First-principles data

PET-OMat-S (machine-learned potential) predicts that ordered CsCuBr2.5I0.5 (Fmm2, orthorhombic) has a lowest zone-center optical phonon frequency (negative if imaginary) of 19.50 cm^-1.
MACE-MPA-0 (machine-learned potential) predicts that La2ScTiO6 (P4/mmm, tetragonal) has a lowest zone-center optical phonon frequency (negative if imaginary) of -114.1 cm^-1.
SevenNet-0 (machine-learned potential) gives Sc2O2Se (I4/mmm, tetragonal) a lowest zone-center optical phonon frequency (negative if imaginary) of -45.36 cm^-1.
SevenNet-l3i5 (machine-learned potential) gives scandium orthoaluminate (ScAlO3) (R32, rhombohedral) a lowest zone-center optical phonon frequency (negative if imaginary) of 197.0 cm^-1.
DFT (PBEsol) predicts that ordered Cd2Ge0.5Si0.5O4 (P3m1, trigonal) has a lowest zone-center optical phonon frequency (negative if imaginary) of 19.73 cm^-1.
PET-OMat-S (machine-learned potential) gives Tl4As3 (R-3m, rhombohedral) a lowest zone-center optical phonon frequency (negative if imaginary) of -46.10 cm^-1.
SevenNet-0+D3(BJ) (machine-learned potential) predicts that ordered Ta0.5Nb0.5N (Imm2, orthorhombic) has a lowest zone-center optical phonon frequency (negative if imaginary) of 137.4 cm^-1.
PET-MAD-S 1.6+D3(BJ) (machine-learned potential) gives GaIn2SbAs2 (I-4m2) a lowest zone-center optical phonon frequency (negative if imaginary) of 43.40 cm^-1.
PBE+D3(BJ) predicts that CdI2-type hafnium(IV) sulfide (biaxially strained by +1% in the (0001) plane, cell otherwise fixed) has a lowest zone-center optical phonon frequency (negative if imaginary) of 154.0 cm^-1.
PET-OMAD-S (machine-learned potential) gives Pb5Sn5S6Te4 (Cm) a lowest zone-center optical phonon frequency (negative if imaginary) of 18.75 cm^-1.
GFN1-xTB (tight binding) predicts that ordered Ge0.25Si0.75 (Imm2, orthorhombic) has a lowest zone-center optical phonon frequency (negative if imaginary) of 67.88 cm^-1.
DFT (PBE) gives MgZnSe2 (R3m) a lowest zone-center optical phonon frequency (negative if imaginary) of 51.97 cm^-1.
MACE-MPA-0 (machine-learned potential) predicts that Mo3Al5 (Pmmm, orthorhombic) (remark: doubtful: it relaxed to a cell whose proportions differ from the given one's by over 8%) has a lowest zone-center optical phonon frequency (negative if imaginary) of 86.22 cm^-1.
DFT (PBEsol) predicts that hafnium germanate (HfGeO4) (P-4m2, tetragonal) has a lowest zone-center optical phonon frequency (negative if imaginary) of -89.94 cm^-1.
MACE-MPA-0 (machine-learned potential) gives TiTaS4 (Cmmm, orthorhombic) a lowest zone-center optical phonon frequency (negative if imaginary) of 61.42 cm^-1.
DFT (PBEsol) predicts that a sheet of As2Se3 (-0.8% uniaxial strain along a shortest lattice vector) has a lowest zone-center optical phonon frequency (negative if imaginary) of 22.54 cm^-1.
MACE-MPA-0 (machine-learned potential) predicts that PdNiGeSi (Pm, monoclinic) has a lowest zone-center optical phonon frequency (negative if imaginary) of 98.30 cm^-1.
SevenNet-0 (machine-learned potential) gives Tl2SnGeCl6 (Pm) a lowest zone-center optical phonon frequency (negative if imaginary) of 14.01 cm^-1.
DFT (PBE) predicts that BaAg2ZrTe4 (Cmm2, orthorhombic) (at 4 GPa) has a lowest zone-center optical phonon frequency (negative if imaginary) of 34.65 cm^-1.
PET-OMAD-S (machine-learned potential) predicts that YRh3C (Pm-3m, cubic) (under uniaxial strain of +1.5% in the [111] direction) has a lowest zone-center optical phonon frequency (negative if imaginary) of 126.2 cm^-1.
Stillinger-Weber (force field) predicts that a sheet of MoSeTe (-1.5% uniaxial strain along the shortest lattice vector) has a lowest zone-center optical phonon frequency (negative if imaginary) of 136.3 cm^-1.
MACE-MPA-0 (machine-learned potential) predicts that SbAlPAs (P3m1, trigonal) has a lowest zone-center optical phonon frequency (negative if imaginary) of 42.03 cm^-1.
SevenNet-l3i5 (machine-learned potential) gives Ge3Sn (P-3m1) (-1.6% biaxial strain in the (0001) plane) a lowest zone-center optical phonon frequency (negative if imaginary) of 33.15 cm^-1.
PET-MAD-S 1.6 (machine-learned potential) predicts that Ti5WC3 (Cm, monoclinic) has a lowest zone-center optical phonon frequency (negative if imaginary) of 141.4 cm^-1.